Relaxed structures from a DFT study of the etch step (*N)2(*NH)SiF + FNO(g) → (*N)2SiF2 + *NH(NO) (FNO breaking the Si-N back bond (to *NH)) on β-Si3N4(0001) with 6.0 F and 6.0 NH per nm²

They can include metastable forms, forms that only their symmetry keeps from distorting, and reference structures, such as a clean host or a free molecule. Many lattices were held, and may come from another functional. Learned potentials proposed many of the starting structures, and made any amorphous part.

A slab (10 F, 27 H, 61 N, 1 O and 45 Si atoms), relaxed in r2SCAN+rVV10 with the first 60 atoms held:
144
Lattice="13.1581 0 0 -6.5791 11.3953 0 0 0 25" pbc="T T F"
H 10.907 0.976 6
H 6.859 1.361 6
H 1.971 1.461 6
H 4.328 4.775 6
H 0.28 5.159 6
H 8.55 5.26 6
H -2.251 8.573 6
H 6.859 8.958 6
H 1.971 9.058 6
H 4.546 1.866 6.36
H -0.657 2.727 6.36
H 9.269 3.005 6.359
H -2.033 5.664 6.36
H 5.922 6.525 6.36
H 2.689 6.803 6.359
H 4.546 9.463 6.36
H -0.657 10.323 6.36
H -3.89 10.602 6.359
N 8.772 0 7.197
Si 10.487 0.212 7.197
Si 7.731 1.379 7.197
Si 1.52 2.207 7.197
N -0.203 2.392 7.197
N 4.609 2.426 7.197
N 8.752 2.779 7.197
N 2.193 3.798 7.197
Si 3.908 4.011 7.197
Si 1.152 5.177 7.197
Si 8.099 6.006 7.197
N -1.97 6.225 7.197
N 6.376 6.191 7.197
N 2.173 6.577 7.197
N -4.386 7.597 7.197
Si -2.672 7.809 7.197
Si 7.731 8.975 7.197
Si 1.52 9.804 7.197
N -0.203 9.989 7.197
N 4.609 10.023 7.197
N -4.406 10.375 7.197
N 4.386 0 8.649
N 10.985 1.02 8.649
N 1.97 1.372 8.649
N 6.783 1.406 8.649
Si 5.059 1.591 8.649
Si -1.152 2.42 8.649
Si 9.251 3.586 8.649
N -2.193 3.799 8.649
N 4.406 4.818 8.649
N 0.203 5.205 8.649
N 8.549 5.171 8.649
Si -1.52 5.389 8.649
Si 5.427 6.218 8.649
Si 2.672 7.384 8.649
N 4.386 7.597 8.649
N -2.173 8.617 8.649
N 1.97 8.969 8.649
N 6.782 9.003 8.649
Si 5.059 9.188 8.649
Si -1.152 10.017 8.649
Si -3.908 11.183 8.649
N 8.772 0 10.103
Si 10.489 0.203 10.092
Si 7.739 1.385 10.091
Si 1.509 2.211 10.092
N -0.219 2.385 10.105
N 4.622 2.417 10.103
N 8.755 2.794 10.102
N 2.193 3.799 10.102
Si 3.908 4.001 10.091
Si 1.16 5.184 10.092
Si 8.089 6.009 10.091
N -1.959 6.214 10.103
N 6.361 6.184 10.104
N 2.177 6.592 10.103
N -4.386 7.596 10.103
Si -2.67 7.798 10.091
Si 7.739 8.982 10.091
Si 1.51 9.808 10.091
N -0.218 9.984 10.104
N 4.622 10.014 10.104
N -4.403 10.391 10.104
N 10.947 1.03 11.536
N 2 1.4 11.534
N 6.791 1.373 11.535
N 4.37 4.827 11.535
N 0.214 5.171 11.535
N 8.575 5.196 11.535
N -2.21 8.626 11.535
N 1.995 8.994 11.534
N 6.793 8.966 11.535
Si 5.075 1.59 11.569
Si -1.159 2.405 11.576
Si 9.246 3.601 11.567
Si -1.502 5.385 11.568
Si 5.417 6.203 11.57
Si 2.667 7.4 11.568
Si 5.077 9.186 11.569
Si -1.164 10.003 11.569
Si -3.914 11.201 11.569
N 4.386 0.001 11.671
N -2.193 3.798 11.672
N 4.388 7.597 11.67
N -0.14 2.347 12.946
N 4.613 2.502 12.943
N 8.686 2.744 12.941
N 6.439 6.148 12.944
N -1.969 6.298 12.94
N 2.113 6.543 12.941
N -0.144 9.946 12.943
N 4.612 10.097 12.943
N -4.471 10.341 12.942
Si 10.461 0.227 12.976
Si 7.725 1.349 12.978
Si 1.544 2.218 12.98
Si 3.882 4.028 12.979
Si 1.148 5.152 12.98
Si 8.126 6.016 12.978
Si -2.694 7.826 12.978
Si 7.728 8.948 12.979
Si 1.543 9.813 12.978
N 2.19 3.8 13.132
N -4.386 7.596 13.132
N 2.189 11.393 13.127
H 4.626 1.973 13.808
H -0.581 2.56 13.838
H 9.146 3.019 13.8
H -1.937 5.77 13.805
H 5.97 6.383 13.812
H 2.548 6.831 13.81
H 4.645 9.576 13.812
H -0.611 10.183 13.811
H -4.055 10.646 13.815
F 2.059 1.397 14.249
F 10.906 1.069 14.258
F 6.771 1.328 14.258
F 4.345 4.869 14.255
F 0.19 5.158 14.255
F 8.627 5.2 14.26
F -2.233 8.662 14.258
F 6.77 8.926 14.256
F 2.041 8.997 14.257
N -2.106 3.69 15.743
F -0.754 2.93 15.857
O 10.583 3.808 16.761

A slab (10 F, 27 H, 61 N, 1 O and 45 Si atoms), relaxed in r2SCAN+rVV10 with the first 60 atoms held:
144
Lattice="13.1581 0 0 -6.5791 11.3953 0 0 0 25" pbc="T T F"
H 10.907 0.976 6
H 6.859 1.361 6
H 1.971 1.461 6
H 4.328 4.775 6
H 0.28 5.159 6
H 8.55 5.26 6
H -2.251 8.573 6
H 6.859 8.958 6
H 1.971 9.058 6
H 4.546 1.866 6.36
H -0.657 2.727 6.36
H 9.269 3.005 6.359
H -2.033 5.664 6.36
H 5.922 6.525 6.36
H 2.689 6.803 6.359
H 4.546 9.463 6.36
H -0.657 10.323 6.36
H -3.89 10.602 6.359
N 8.772 0 7.197
Si 10.487 0.212 7.197
Si 7.731 1.379 7.197
Si 1.52 2.207 7.197
N -0.203 2.392 7.197
N 4.609 2.426 7.197
N 8.752 2.779 7.197
N 2.193 3.798 7.197
Si 3.908 4.011 7.197
Si 1.152 5.177 7.197
Si 8.099 6.006 7.197
N -1.97 6.225 7.197
N 6.376 6.191 7.197
N 2.173 6.577 7.197
N -4.386 7.597 7.197
Si -2.672 7.809 7.197
Si 7.731 8.975 7.197
Si 1.52 9.804 7.197
N -0.203 9.989 7.197
N 4.609 10.023 7.197
N -4.406 10.375 7.197
N 4.386 0 8.649
N 10.985 1.02 8.649
N 1.97 1.372 8.649
N 6.783 1.406 8.649
Si 5.059 1.591 8.649
Si -1.152 2.42 8.649
Si 9.251 3.586 8.649
N -2.193 3.799 8.649
N 4.406 4.818 8.649
N 0.203 5.205 8.649
N 8.549 5.171 8.649
Si -1.52 5.389 8.649
Si 5.427 6.218 8.649
Si 2.672 7.384 8.649
N 4.386 7.597 8.649
N -2.173 8.617 8.649
N 1.97 8.969 8.649
N 6.782 9.003 8.649
Si 5.059 9.188 8.649
Si -1.152 10.017 8.649
Si -3.908 11.183 8.649
Si 10.49 0.194 10.083
Si 7.744 1.372 10.083
Si 1.508 2.19 10.141
N -0.223 2.395 10.094
N 4.627 2.424 10.098
N 8.76 2.784 10.101
N 2.194 3.783 10.108
Si 3.904 4.002 10.088
Si 1.164 5.164 10.091
Si 8.092 6.013 10.088
N -1.941 6.22 10.108
N 6.366 6.186 10.098
N 2.166 6.587 10.098
N -4.381 7.598 10.1
Si -2.666 7.804 10.093
Si 7.748 8.992 10.09
Si 1.503 9.801 10.092
N -0.222 9.985 10.104
N 4.627 10.012 10.102
N -4.401 10.402 10.114
N 2.2 11.384 10.095
N 10.95 1.019 11.538
N 6.802 1.333 11.518
Si -1.18 2.411 11.527
N 4.347 4.859 11.513
N 8.579 5.192 11.529
N -2.216 8.637 11.534
N 1.983 8.981 11.534
N 6.796 8.955 11.53
N 1.916 1.395 11.615
Si 5.093 1.612 11.564
Si 9.242 3.597 11.561
N 0.227 5.117 11.554
Si -1.488 5.389 11.569
Si 5.418 6.206 11.557
Si 2.671 7.392 11.556
Si 5.086 9.176 11.558
Si -1.181 10.027 11.566
Si -3.934 11.228 11.601
N 4.378 0.028 11.667
N -2.192 3.802 11.651
N 4.389 7.599 11.655
N 4.809 2.618 12.916
N 8.694 2.725 12.932
N 6.44 6.146 12.932
N -1.948 6.305 12.938
N 2.137 6.525 12.929
N -0.165 9.944 12.945
N 4.616 10.084 12.932
Si 10.424 0.188 12.952
Si 7.718 1.338 12.966
N -0.184 2.29 12.967
Si 3.918 4.047 12.969
Si 1.209 5.116 12.973
Si 8.124 6.007 12.971
Si -2.691 7.829 12.975
Si 7.725 8.923 12.976
Si 1.515 9.79 12.976
N -4.483 10.314 12.954
N 8.778 7.578 13.13
N 2.17 11.37 13.113
N 2.231 3.763 13.172
Si 1.66 2.127 13.29
H -0.493 1.459 13.474
H 4.769 2.073 13.77
H 8.981 3.118 13.821
H -1.892 5.806 13.817
H 5.968 6.363 13.802
H 2.599 6.793 13.791
H 4.638 9.559 13.799
H -0.628 10.199 13.811
H -4.025 10.594 13.814
F 2.925 1.213 13.856
F 4.347 4.933 14.232
F 8.623 5.173 14.245
F 6.752 8.883 14.244
F 10.908 0.983 14.263
F 6.797 1.317 14.266
F 0.256 5.171 14.268
F -2.237 8.652 14.263
F 2.023 8.98 14.253
N -1.232 3.361 14.396
F 1.097 1.964 14.856
O -1.03 3.009 15.432

A slab (10 F, 27 H, 61 N, 1 O and 45 Si atoms), relaxed in r2SCAN+rVV10 with the first 60 atoms held:
144
Lattice="13.1581 0 0 -6.5791 11.3953 0 0 0 25" pbc="T T F"
H 10.907 0.976 6
H 6.859 1.361 6
H 1.971 1.461 6
H 4.328 4.775 6
H 0.28 5.159 6
H 8.55 5.26 6
H -2.251 8.573 6
H 6.859 8.958 6
H 1.971 9.058 6
H 4.546 1.866 6.36
H -0.657 2.727 6.36
H 9.269 3.005 6.359
H -2.033 5.664 6.36
H 5.922 6.525 6.36
H 2.689 6.803 6.359
H 4.546 9.463 6.36
H -0.657 10.323 6.36
H -3.89 10.602 6.359
N 8.772 0 7.197
Si 10.487 0.212 7.197
Si 7.731 1.379 7.197
Si 1.52 2.207 7.197
N -0.203 2.392 7.197
N 4.609 2.426 7.197
N 8.752 2.779 7.197
N 2.193 3.798 7.197
Si 3.908 4.011 7.197
Si 1.152 5.177 7.197
Si 8.099 6.006 7.197
N -1.97 6.225 7.197
N 6.376 6.191 7.197
N 2.173 6.577 7.197
N -4.386 7.597 7.197
Si -2.672 7.809 7.197
Si 7.731 8.975 7.197
Si 1.52 9.804 7.197
N -0.203 9.989 7.197
N 4.609 10.023 7.197
N -4.406 10.375 7.197
N 4.386 0 8.649
N 10.985 1.02 8.649
N 1.97 1.372 8.649
N 6.783 1.406 8.649
Si 5.059 1.591 8.649
Si -1.152 2.42 8.649
Si 9.251 3.586 8.649
N -2.193 3.799 8.649
N 4.406 4.818 8.649
N 0.203 5.205 8.649
N 8.549 5.171 8.649
Si -1.52 5.389 8.649
Si 5.427 6.218 8.649
Si 2.672 7.384 8.649
N 4.386 7.597 8.649
N -2.173 8.617 8.649
N 1.97 8.969 8.649
N 6.782 9.003 8.649
Si 5.059 9.188 8.649
Si -1.152 10.017 8.649
Si -3.908 11.183 8.649
N 8.772 0.001 10.104
Si 10.489 0.203 10.093
Si 7.739 1.388 10.093
Si 1.507 2.21 10.093
N -0.219 2.384 10.103
N 4.621 2.415 10.104
N 8.753 2.796 10.102
N 2.192 3.797 10.103
Si 3.908 3.999 10.091
Si 1.159 5.184 10.093
Si 8.089 6.008 10.093
N -1.958 6.215 10.101
N 6.361 6.184 10.102
N 2.176 6.592 10.102
N -4.385 7.596 10.105
Si -2.668 7.798 10.092
Si 7.74 8.982 10.091
Si 1.509 9.81 10.091
N -0.219 9.985 10.104
N 4.622 10.014 10.102
N -4.402 10.392 10.105
N 10.955 1.024 11.539
N 1.986 1.398 11.541
N 6.798 1.382 11.541
N 4.369 4.825 11.534
N 0.215 5.176 11.538
N 8.566 5.193 11.541
N -2.205 8.62 11.54
N 1.993 8.997 11.535
N 6.795 8.967 11.535
Si 5.08 1.59 11.572
Si -1.163 2.407 11.57
Si 9.246 3.601 11.57
Si -1.503 5.384 11.564
Si 5.411 6.204 11.563
Si 2.665 7.404 11.564
Si 5.078 9.183 11.565
Si -1.164 10.002 11.571
Si -3.915 11.202 11.571
N 4.386 0.001 11.672
N -2.193 3.798 11.651
N 4.385 7.597 11.66
N 4.61 2.5 12.945
N 6.427 6.161 12.939
N -1.976 6.282 12.941
N 2.118 6.546 12.939
N -0.142 9.951 12.945
N 4.611 10.085 12.94
N -4.469 10.34 12.945
Si 10.471 0.22 12.982
Si 7.739 1.357 12.982
Si 1.533 2.224 12.983
N -0.151 2.372 12.95
N 8.71 2.743 12.951
Si 3.882 4.027 12.979
Si 1.151 5.159 12.982
Si 8.11 6.019 12.979
Si -2.691 7.813 12.981
Si 7.73 8.947 12.978
Si 1.545 9.817 12.979
N 8.776 0 13.132
N 2.19 3.802 13.133
N 8.772 7.593 13.134
H 4.632 1.974 13.811
H -0.621 2.688 13.795
H 9.255 2.961 13.782
H -1.981 5.715 13.782
H 5.956 6.394 13.806
H 2.549 6.84 13.808
H 4.647 9.564 13.809
H -0.607 10.199 13.81
H -4.033 10.629 13.813
F 10.938 1.033 14.269
F 6.772 1.327 14.255
F 2.038 1.404 14.258
F 4.345 4.867 14.257
F 0.216 5.163 14.272
F 8.564 5.215 14.285
F -2.231 8.648 14.264
F 6.774 8.926 14.258
F 2.04 8.997 14.257
F 10.916 3.79 14.926
N -2.554 4.86 16.078
O 10.031 4.369 16.906

A slab (10 F, 27 H, 61 N, 1 O and 45 Si atoms), relaxed in r2SCAN+rVV10 with the first 60 atoms held:
144
Lattice="13.1581 0 0 -6.5791 11.3953 0 0 0 25" pbc="T T F"
H 10.907 0.976 6
H 6.859 1.361 6
H 1.971 1.461 6
H 4.328 4.775 6
H 0.28 5.159 6
H 8.55 5.26 6
H -2.251 8.573 6
H 6.859 8.958 6
H 1.971 9.058 6
H 4.546 1.866 6.36
H -0.657 2.727 6.36
H 9.269 3.005 6.359
H -2.033 5.664 6.36
H 5.922 6.525 6.36
H 2.689 6.803 6.359
H 4.546 9.463 6.36
H -0.657 10.323 6.36
H -3.89 10.602 6.359
N 8.772 0 7.197
Si 10.487 0.212 7.197
Si 7.731 1.379 7.197
Si 1.52 2.207 7.197
N -0.203 2.392 7.197
N 4.609 2.426 7.197
N 8.752 2.779 7.197
N 2.193 3.798 7.197
Si 3.908 4.011 7.197
Si 1.152 5.177 7.197
Si 8.099 6.006 7.197
N -1.97 6.225 7.197
N 6.376 6.191 7.197
N 2.173 6.577 7.197
N -4.386 7.597 7.197
Si -2.672 7.809 7.197
Si 7.731 8.975 7.197
Si 1.52 9.804 7.197
N -0.203 9.989 7.197
N 4.609 10.023 7.197
N -4.406 10.375 7.197
N 4.386 0 8.649
N 10.985 1.02 8.649
N 1.97 1.372 8.649
N 6.783 1.406 8.649
Si 5.059 1.591 8.649
Si -1.152 2.42 8.649
Si 9.251 3.586 8.649
N -2.193 3.799 8.649
N 4.406 4.818 8.649
N 0.203 5.205 8.649
N 8.549 5.171 8.649
Si -1.52 5.389 8.649
Si 5.427 6.218 8.649
Si 2.672 7.384 8.649
N 4.386 7.597 8.649
N -2.173 8.617 8.649
N 1.97 8.969 8.649
N 6.782 9.003 8.649
Si 5.059 9.188 8.649
Si -1.152 10.017 8.649
Si -3.908 11.183 8.649
N 8.772 0 10.103
Si 10.489 0.203 10.091
Si 7.739 1.385 10.091
Si 1.509 2.211 10.092
N -0.219 2.384 10.104
N 4.622 2.416 10.103
N 8.755 2.794 10.103
N 2.193 3.798 10.102
Si 3.908 4 10.091
Si 1.159 5.184 10.093
Si 8.089 6.009 10.092
N -1.958 6.214 10.104
N 6.361 6.185 10.103
N 2.177 6.592 10.103
N -4.386 7.597 10.104
Si -2.669 7.798 10.091
Si 7.739 8.982 10.091
Si 1.51 9.808 10.092
N -0.219 9.983 10.104
N 4.622 10.014 10.103
N -4.403 10.391 10.103
N 10.949 1.028 11.536
N 1.998 1.4 11.534
N 6.793 1.372 11.535
N 4.371 4.827 11.535
N 0.214 5.171 11.536
N 8.574 5.196 11.535
N -2.21 8.625 11.535
N 1.995 8.994 11.535
N 6.793 8.968 11.536
Si 5.076 1.59 11.569
Si -1.159 2.406 11.575
Si 9.246 3.601 11.569
Si -1.502 5.386 11.57
Si 5.417 6.204 11.569
Si 2.665 7.399 11.569
Si 5.077 9.184 11.568
Si -1.164 10.002 11.569
Si -3.914 11.201 11.568
N 4.386 0 11.673
N -2.192 3.798 11.67
N 4.387 7.597 11.67
N -0.139 2.35 12.945
N 4.615 2.503 12.943
N 8.69 2.743 12.944
N 6.438 6.152 12.943
N -1.968 6.297 12.944
N 2.111 6.543 12.943
N -0.144 9.946 12.944
N 4.61 10.094 12.942
N -4.471 10.341 12.943
Si 10.46 0.226 12.975
Si 7.727 1.351 12.978
Si 1.545 2.22 12.979
Si 3.884 4.029 12.979
Si 1.148 5.15 12.983
Si 8.125 6.016 12.979
Si -2.693 7.824 12.979
Si 7.728 8.947 12.978
Si 1.542 9.813 12.978
N 2.193 3.8 13.131
N -4.386 7.597 13.132
N 2.189 11.393 13.129
H 4.633 1.975 13.809
H -0.573 2.61 13.828
H 9.136 3.024 13.81
H -1.923 5.778 13.814
H 5.968 6.377 13.812
H 2.548 6.829 13.811
H 4.621 9.564 13.806
H -0.611 10.184 13.812
H -4.021 10.621 13.806
F 2.076 1.395 14.243
F 10.91 1.056 14.263
F 6.77 1.327 14.257
F 4.347 4.87 14.255
F 0.19 5.141 14.256
F 8.62 5.198 14.258
F -2.236 8.666 14.256
F 6.774 8.934 14.26
F 2.043 8.998 14.257
F -0.262 2.556 15.872
N -0.123 0.991 16.068
O -0.233 0.734 17.158

A slab (10 F, 27 H, 61 N, 1 O and 45 Si atoms), relaxed in r2SCAN+rVV10 with the first 60 atoms held:
144
Lattice="13.1581 0 0 -6.5791 11.3953 0 0 0 25" pbc="T T F"
H 10.907 0.976 6
H 6.859 1.361 6
H 1.971 1.461 6
H 4.328 4.775 6
H 0.28 5.159 6
H 8.55 5.26 6
H -2.251 8.573 6
H 6.859 8.958 6
H 1.971 9.058 6
H 4.546 1.866 6.36
H -0.657 2.727 6.36
H 9.269 3.005 6.359
H -2.033 5.664 6.36
H 5.922 6.525 6.36
H 2.689 6.803 6.359
H 4.546 9.463 6.36
H -0.657 10.323 6.36
H -3.89 10.602 6.359
N 8.772 0 7.197
Si 10.487 0.212 7.197
Si 7.731 1.379 7.197
Si 1.52 2.207 7.197
N -0.203 2.392 7.197
N 4.609 2.426 7.197
N 8.752 2.779 7.197
N 2.193 3.798 7.197
Si 3.908 4.011 7.197
Si 1.152 5.177 7.197
Si 8.099 6.006 7.197
N -1.97 6.225 7.197
N 6.376 6.191 7.197
N 2.173 6.577 7.197
N -4.386 7.597 7.197
Si -2.672 7.809 7.197
Si 7.731 8.975 7.197
Si 1.52 9.804 7.197
N -0.203 9.989 7.197
N 4.609 10.023 7.197
N -4.406 10.375 7.197
N 4.386 0 8.649
N 10.985 1.02 8.649
N 1.97 1.372 8.649
N 6.783 1.406 8.649
Si 5.059 1.591 8.649
Si -1.152 2.42 8.649
Si 9.251 3.586 8.649
N -2.193 3.799 8.649
N 4.406 4.818 8.649
N 0.203 5.205 8.649
N 8.549 5.171 8.649
Si -1.52 5.389 8.649
Si 5.427 6.218 8.649
Si 2.672 7.384 8.649
N 4.386 7.597 8.649
N -2.173 8.617 8.649
N 1.97 8.969 8.649
N 6.782 9.003 8.649
Si 5.059 9.188 8.649
Si -1.152 10.017 8.649
Si -3.908 11.183 8.649
N 8.772 0 10.103
Si 10.488 0.203 10.092
Si 7.739 1.385 10.092
Si 1.508 2.211 10.091
N -0.219 2.385 10.105
N 4.622 2.417 10.103
N 8.755 2.794 10.103
N 2.193 3.798 10.105
Si 3.909 4 10.092
Si 1.16 5.184 10.091
Si 8.089 6.009 10.092
N -1.958 6.214 10.103
N 6.361 6.183 10.104
N 2.177 6.592 10.103
N -4.386 7.596 10.103
Si -2.669 7.799 10.092
Si 7.74 8.982 10.091
Si 1.51 9.808 10.091
N -0.218 9.983 10.104
N 4.622 10.014 10.103
N -4.403 10.391 10.103
N 10.948 1.029 11.536
N 1.999 1.4 11.532
N 6.793 1.371 11.535
N 4.368 4.827 11.537
N 0.214 5.17 11.534
N 8.573 5.196 11.536
N -2.209 8.625 11.535
N 1.997 8.995 11.534
N 6.793 8.967 11.534
Si 5.078 1.589 11.568
Si -1.161 2.405 11.575
Si 9.244 3.601 11.57
Si -1.504 5.385 11.569
Si 5.417 6.205 11.569
Si 2.669 7.402 11.566
Si 5.078 9.187 11.569
Si -1.162 10.002 11.57
Si -3.913 11.199 11.569
N 4.387 0 11.672
N -2.193 3.797 11.67
N 4.389 7.598 11.668
N -0.141 2.348 12.946
N 4.613 2.502 12.942
N 8.687 2.744 12.944
N 6.437 6.149 12.944
N -1.97 6.296 12.942
N 2.118 6.541 12.938
N -0.14 9.947 12.943
N 4.613 10.096 12.943
N -4.472 10.341 12.942
Si 10.466 0.23 12.981
Si 7.729 1.35 12.979
Si 1.542 2.215 12.975
Si 3.883 4.028 12.979
Si 1.147 5.156 12.979
Si 8.124 6.015 12.98
Si -2.694 7.824 12.979
Si 7.727 8.947 12.978
Si 1.546 9.815 12.978
N 2.189 3.799 13.146
N 8.771 7.596 13.131
N 2.193 11.394 13.131
H 4.641 1.975 13.807
H -0.58 2.579 13.833
H 9.135 3.024 13.81
H -1.932 5.775 13.811
H 5.972 6.398 13.81
H 2.539 6.841 13.81
H 4.658 9.58 13.813
H -0.608 10.18 13.812
H -4.033 10.626 13.81
F 2.081 1.393 14.238
F 10.924 1.067 14.257
F 6.767 1.326 14.254
F 4.341 4.857 14.267
F 0.189 5.17 14.25
F 8.62 5.198 14.258
F -2.234 8.665 14.255
F 6.768 8.923 14.254
F 2.043 8.994 14.255
F 0.128 2.794 15.922
N 1.481 3.497 16.33
O 2.157 2.754 16.839

A slab (10 F, 27 H, 61 N, 1 O and 45 Si atoms), relaxed in r2SCAN+rVV10 with the first 60 atoms held:
144
Lattice="13.1581 0 0 -6.5791 11.3953 0 0 0 25" pbc="T T F"
H 10.907 0.976 6
H 6.859 1.361 6
H 1.971 1.461 6
H 4.328 4.775 6
H 0.28 5.159 6
H 8.55 5.26 6
H -2.251 8.573 6
H 6.859 8.958 6
H 1.971 9.058 6
H 4.546 1.866 6.36
H -0.657 2.727 6.36
H 9.269 3.005 6.359
H -2.033 5.664 6.36
H 5.922 6.525 6.36
H 2.689 6.803 6.359
H 4.546 9.463 6.36
H -0.657 10.323 6.36
H -3.89 10.602 6.359
N 8.772 0 7.197
Si 10.487 0.212 7.197
Si 7.731 1.379 7.197
Si 1.52 2.207 7.197
N -0.203 2.392 7.197
N 4.609 2.426 7.197
N 8.752 2.779 7.197
N 2.193 3.798 7.197
Si 3.908 4.011 7.197
Si 1.152 5.177 7.197
Si 8.099 6.006 7.197
N -1.97 6.225 7.197
N 6.376 6.191 7.197
N 2.173 6.577 7.197
N -4.386 7.597 7.197
Si -2.672 7.809 7.197
Si 7.731 8.975 7.197
Si 1.52 9.804 7.197
N -0.203 9.989 7.197
N 4.609 10.023 7.197
N -4.406 10.375 7.197
N 4.386 0 8.649
N 10.985 1.02 8.649
N 1.97 1.372 8.649
N 6.783 1.406 8.649
Si 5.059 1.591 8.649
Si -1.152 2.42 8.649
Si 9.251 3.586 8.649
N -2.193 3.799 8.649
N 4.406 4.818 8.649
N 0.203 5.205 8.649
N 8.549 5.171 8.649
Si -1.52 5.389 8.649
Si 5.427 6.218 8.649
Si 2.672 7.384 8.649
N 4.386 7.597 8.649
N -2.173 8.617 8.649
N 1.97 8.969 8.649
N 6.782 9.003 8.649
Si 5.059 9.188 8.649
Si -1.152 10.017 8.649
Si -3.908 11.183 8.649
N 8.772 0 10.102
Si 10.488 0.203 10.092
Si 7.739 1.386 10.092
Si 1.509 2.21 10.092
N -0.219 2.385 10.104
N 4.621 2.416 10.104
N 8.754 2.795 10.103
N 2.193 3.798 10.103
Si 3.909 4 10.091
Si 1.16 5.184 10.092
Si 8.09 6.009 10.092
N -1.958 6.214 10.104
N 6.361 6.184 10.103
N 2.177 6.592 10.102
N -4.386 7.597 10.103
Si -2.669 7.798 10.092
Si 7.74 8.982 10.091
Si 1.51 9.808 10.091
N -0.218 9.983 10.104
N 4.622 10.014 10.103
N -4.403 10.392 10.104
N 10.947 1.029 11.535
N 1.998 1.399 11.537
N 6.793 1.373 11.536
N 4.37 4.827 11.535
N 0.214 5.173 11.536
N 8.573 5.196 11.536
N -2.208 8.623 11.537
N 1.996 8.995 11.534
N 6.794 8.969 11.535
Si 5.077 1.589 11.569
Si -1.163 2.406 11.573
Si 9.244 3.601 11.57
Si -1.503 5.385 11.57
Si 5.418 6.204 11.568
Si 2.669 7.402 11.565
Si 5.078 9.186 11.568
Si -1.162 10.001 11.57
Si -3.913 11.2 11.57
N 4.387 -0.001 11.673
N -2.194 3.798 11.667
N 4.389 7.597 11.666
N -0.145 2.356 12.945
N 4.612 2.5 12.943
N 8.69 2.743 12.945
N 6.437 6.151 12.943
N -1.967 6.294 12.946
N 2.119 6.543 12.938
N -0.141 9.945 12.944
N 4.612 10.094 12.942
N -4.47 10.342 12.945
Si 10.465 0.228 12.979
Si 7.73 1.35 12.979
Si 1.537 2.221 12.976
Si 3.883 4.027 12.977
Si 1.151 5.156 12.978
Si 8.124 6.015 12.98
Si -2.693 7.821 12.98
Si 7.729 8.947 12.978
Si 1.546 9.814 12.978
N 2.191 3.8 13.132
N -4.386 7.596 13.131
N 2.192 11.393 13.129
H 4.659 1.982 13.812
H -0.596 2.574 13.831
H 9.153 3.011 13.807
H -1.936 5.767 13.813
H 5.97 6.392 13.81
H 2.547 6.839 13.808
H 4.653 9.577 13.812
H -0.607 10.183 13.811
H -4.011 10.611 13.808
F 10.921 1.062 14.256
F 6.768 1.325 14.254
F 2.035 1.409 14.264
F 4.343 4.863 14.26
F 0.204 5.164 14.26
F 8.618 5.199 14.259
F -2.234 8.665 14.257
F 6.77 8.924 14.256
F 2.042 8.994 14.256
F -0.581 2.815 15.874
N 0.891 3.146 16.337
O 1.063 2.741 17.372
